Computed values

* Ag₄Cu intermetallic [P4/nmm], (100) face, 11.4-Å-thick slab: r2SCAN+D3(BJ) work function 4.20 eV
* Sc₃CoZn₂ intermetallic [P4/mmm], (110) face, 6.8-Å-thick slab: r²SCAN (remark: doubtful) work function 3.86 eV